First-principles data

w-AlN, calcium–oxygen defect pair (Ca_Al–O_N), charge +1, spin 1/2, about C1 symmetry, nucleus: Al with 4 N at 1.85 to 1.90 Å, 1.9 Å from the atom with the most spin / DD-PBE0 on HSE06 geometries / ²⁷Al nuclear quadrupole coupling constant (NQCC) 6.14 MHz / N↑ − N↓ in the atom's Voronoi cell -0.004 electrons
corundum (Al2O3), yttrium–vacancy defect pair (Y_Al–v_O), charge -1, spin 1/2, about C1 symmetry, nucleus: Al with 5 O at 1.87 to 2.05 Å, 3.03 Å from the atom with the most spin / DD-PBE0 on HSE06 geometries / ²⁷Al nuclear quadrupole coupling constant (NQCC) -5.31 MHz / N↑ − N↓ in the atom's Voronoi cell -0.018 electrons